Ca1 Fe1 N2 Sr1 (C2/m, no. 12), -1.5% uniaxial strain along [100] | GGA-PBEsol (remark: doubtful) | electron effective mass m*: 3.57 m_0
Br2 Cl4 K2 Te1 (I4/mmm, no. 139) | vdW-DF3-opt1 | electron effective mass m*: 0.42 m_0
Br3 Cd1 (C2, no. 5) | HSE | electron effective mass m*: 1.03 m_0
C4 Si1 (R3m, no. 160), +1.2% uniaxial strain along [0001] | r²SCAN | electron effective mass m*: 0.43 m_0
MgCdGe2As4 (P1) | GGA-PBEsol (remark: doubtful: the gap is so narrow that the bands may be inverted) | electron effective mass m*: 0.03 m_0
ordered AlAs₀.₃₇₅Sb₀.₆₂₅ (R3m, no. 160) | GGA-PBEsol | electron effective mass m*: 0.15 m_0
Rb2 S2 Zn1 (Ibam, no. 72) | r²SCAN | electron effective mass m*: 0.29 m_0
As2 C2 F12 N2 Te4 (P2₁/c, no. 14), at 4 GPa | rVV10 | electron effective mass m*: 0.89 m_0
Cs2N3Cl (P4/mbm) | r²SCAN | electron effective mass m*: 0.74 m_0
Ge2SSe (Pmn21) | rev-vdW-DF2 | electron effective mass m*: 0.27 m_0
O4 Pt1 Se1 (Cmcm, no. 63) | LDA | electron effective mass m*: 0.53 m_0
ordered MgS₀.₂₅Se₀.₅Te₀.₂₅ (R3m, no. 160) | AK13 | electron effective mass m*: 0.35 m_0
In4 P4 Te1 Zn1 (R3m, no. 160) | GGA-PBEsol | electron effective mass m*: 0.05 m_0
K3Na2AuO2Te (P-4m2), +1% biaxial strain in the (001) plane | LDA | electron effective mass m*: 1.05 m_0
WS₃ (tungsten trisulfide) (Pbcn, no. 60), at 0.5 GPa | TM | electron effective mass m*: 0.38 m_0
fcc argon, at 8 GPa | LDA | electron effective mass m*: 0.43 m_0; vs experiment: Ar (solid, Fm-3m) at ambient pressure: electron mass = 0.45 m_e (from Wannier series of methyl iodide impurity, impurity absorption spectra)
Sn2Mg2SeTe3 (P3m1) | r2SCAN+rVV10 | electron effective mass m*: 0.45 m_0
GeSi13 (Cm), +0.8% uniaxial strain along [010] | GFN1-xTB (tight binding) | electron effective mass m*: 0.34 m_0
Mg₂TiO₄ (magnesium orthotitanate) (Imma, no. 74), -0.8% biaxial strain in the (010) plane | GGA-PBEsol | electron effective mass m*: 1.64 m_0
ZrTiO4 (C2/m) | GGA-PBEsol | electron effective mass m*: 0.81 m_0
KHBr2 (I4/mcm) | optB88-vdW | electron effective mass m*: 0.35 m_0
GeO₂ (germanium dioxide) (C2/m, no. 12), -0.5% uniaxial strain along [001] | r²SCAN | electron effective mass m*: 0.53 m_0
Ge6 H22 N2 O6 P2 (P2₁/c, no. 14) | TASK | electron effective mass m*: 1.09 m_0
C₉H₅N (P1̄, no. 2), at 1 GPa | r2SCAN+rVV10 (remark: doubtful) | electron effective mass m*: 2.35 m_0
A-lanthanum oxide, -2% uniaxial strain along [11-20] | BLYP | electron effective mass m*: 1.40 m_0
Fe2 N3 Na1 Sr2 (C2/c, no. 15), -3% uniaxial strain along [100] | r²SCAN | electron effective mass m*: 1.48 m_0
Bi1 Ca2 O6 Os1 (R3̄, no. 148) | r²SCAN | electron effective mass m*: 0.43 m_0
α-boron (R3̄m, no. 166), +0.8% biaxial strain in the (11-20) plane | LDA (remark: doubtful) | electron effective mass m*: 0.74 m_0; vs experiment: unstrained B (β-rhombohedral, R-3m): electron mass = 4.5 m_e
WS2 (P-6m2), at 1.5 GPa | r2SCAN+D3(BJ) | electron effective mass m*: 0.59 m_0
CBr4 (I-42m), at 3 GPa | HISS+SOC | electron effective mass m*: 0.87 m_0
Cd1 Pb1 Se4 Zn1 (I4̄, no. 82) | GGA-PBEsol (remark: doubtful: the gap is so narrow that the bands may be inverted) | electron effective mass m*: 0.06 m_0
Ti2Pt2InSb (I-42d) | GGA-PBEsol (remark: doubtful) | electron effective mass m*: 0.68 m_0